Computed values

| compound | system | method | remark | result |
|---|---|---|---|---|
| HfO2(-111) (monoclinic), bare slab with 0.8 HF per nm² added | recoil ejection of F from the surface, fluorine at a depth of 0.81 Å from the slab's highest atom, attached through 2 F–Hf bonds, recoiling perpendicularly outward, 0 K, 1.31 nm² cell | r2SCAN molecular dynamics | not checked against measurements | outward kinetic energy left to the F once it has escaped (estimated after a recoil of 8.936 eV) 0.56 eV; outward kinetic energy left to the F once it has escaped (estimated after a recoil of 10.81 eV) 2.47 eV |
| rearranged form of fluorinated rutile TiO2(110), with terminal F and bridging F | recoil ejection of F from the surface, kick along the outward normal to the F atom, which has 1 F-Ti bond to the surface and is outermost, 1.15 nm² cell at 0 K | r2SCAN molecular dynamics | not checked against measurements | outward kinetic energy left to the F once it has escaped (estimated after a recoil of 6.419 eV) 0.05 eV; outward kinetic energy left to the F once it has escaped (estimated after a recoil of 6.772 eV) 0.44 eV; outward kinetic energy left to the F once it has escaped (estimated after a recoil of 8.36 eV) 2.04 eV |
| GaN(0001) surface with F at three-quarter coverage with respect to the top Ga layer | recoil ejection of F from the surface, fluorine at a depth of 0.50 Å from the slab's highest atom, attached through 2 F–Ga bonds, recoiling perpendicularly outward, 0 K, 1.05 nm² cell | r2SCAN molecular dynamics | not checked against measurements | outward kinetic energy left to the F once it has escaped (estimated after a recoil of 6.17 eV) 0.02 eV; outward kinetic energy left to the F once it has escaped (estimated after a recoil of 6.509 eV) 0.35 eV; outward kinetic energy left to the F once it has escaped (estimated after a recoil of 8.575 eV) 2.40 eV |
| initially bare Al(111), then modified (added F: 14.5 per nm²) | recoil ejection of F from the surface, kick along the outward normal to the F atom, which has 1 F-Al bond to the surface and is outermost, 0.83 nm² cell at 0 K | r2SCAN molecular dynamics | not checked against measurements | outward kinetic energy left to the F once it has escaped (estimated after a recoil of 8.851 eV) 0.77 eV; outward kinetic energy left to the F once it has escaped (estimated after a recoil of 10.16 eV) 2.33 eV |
| initially bare amorphous InGaZnO4, then modified (O replaced by 2 F: 0.9 per nm²) | recoil ejection of F from the surface, kick along the outward normal to the F atom, which has 1 F-In and 1 F-Ga bonds to the surface and is outermost, 1.16 nm² cell at 0 K | r2SCAN molecular dynamics | not checked against measurements; a learned potential made the glass | outward kinetic energy left to the F once it has escaped (estimated after a recoil of 6.613 eV) 0.31 eV; outward kinetic energy left to the F once it has escaped (estimated after a recoil of 8.398 eV) 2.19 eV |